First-principles data

formula	system	functional	remark	electric quadrupole interaction constant C_Q(⁶⁷Zn) [MHz]
InGaZnO4 quenched into the amorphous state at 3 K ps⁻¹	Zn atom (bonded to 3 O; to 4 O without the defect; 2.54 Å from the defect) at interstitial H (charge -1; as a hydroxyl; nearest metals Zn at 2.5 Å, Zn at 2.6 Å, Ga at 2.7 Å, Zn at 2.8 Å and Ga at 3.2 Å)	LAK on r²SCAN geometries	such values missed their lab check; a learned potential made the glass; metals trap two of the electrons, and in HSE06 such forms are almost never as stable as charge +1; includes a lasting rearrangement of the glass	15.3